Formula & Symmetry & Case & Method & Remark & Result \\
\hline
GaAuPt$_{6}$ & P4/mmm & - & r2SCAN+SOC & - & average DOS within approximately ±0.4 eV of the Fermi level 0.820 states/eV per atom \\
hexagonal VB$_{2}$ & - & - & optB88-vdW & - & average DOS within approximately ±0.4 eV of the Fermi level 0.400 states/eV per atom \\
Sr3Rh2Zn & R-3c & neutral Sr interstitial, 24-atom cell & PBEsol & doubtful: the average over energy may be far from the value at the Fermi level itself, and can even change the other way & average DOS within approximately ±0.4 eV of the Fermi level 0.475 states/eV per atom \\
Ni$_{3}$Mg$_{2}$P & P6$_{3}$/mmc & - & LDA & - & average DOS within approximately ±0.4 eV of the Fermi level 0.505 states/eV per atom \\
AgAu$_{2}$ & Cmcm & Ag$_{\mathrm{i}}^{0}$ center, 36-atom host supercell & r2SCAN+D3(BJ)-ATM & doubtful & average DOS within approximately ±0.4 eV of the Fermi level 0.252 states/eV per atom \\
Al$_{2}$MoTi$_{3}$ & P$\bar{3}$m1 & V$_{\mathrm{Al}}^{0}$ center, 54-atom host supercell & r2SCAN & - & average DOS within approximately ±0.4 eV of the Fermi level 0.575 states/eV per atom \\
Ru$_{6}$WTi$_{5}$ & Immm & - & PBEsol & - & average DOS within approximately ±0.4 eV of the Fermi level 0.764 states/eV per atom \\
Zn$_{2}$AgPd & P4/mmm & Fe$_{\mathrm{Pd}}$ center, 1 out of 8 & PBEsol & - & average DOS within approximately ±0.4 eV of the Fermi level 0.349 states/eV per atom; DOS spin polarization near E$_{F}$ -7.94 %; net spin magnetic moment per cell 2.059 μ_B; largest on-site spin moment 2.269 μ_B \\